formula & symmetry & theory & unscreened plasma energy of free electrons [eV] & least unscreened plasma energy over polarisations [eV] & plasmonic quality −ε1/ε2 at 633 nm & sunlight absorbed by an opaque piece [%] & daylight through a 10 nm film [%] & width of hyperbolic range [eV] \\
\hline
FeCo$_{5}$ & No. 189 & r2SCAN meta-GGA & 6.55 & 6.49 & 0.03 & 32 & 13 & 0.00 \\